Computed values

Experiment gives ZrSi (phase not stated) a density of 5.654 g/cm³ (X-ray). At the GGA-PBEsol level, zirconium monosilicide (ZrSi) (space group Cmmm) shows a density of 5.654 g/cm³, a mean distance to the nearest neighbour of 2.738 Å, a lattice constant a of 3.893 Å, a lattice constant b of 4.675 Å, a lattice constant c of 3.850 Å and a mean distance from the Zr site to its 12 nearest neighbours of 2.936 Å.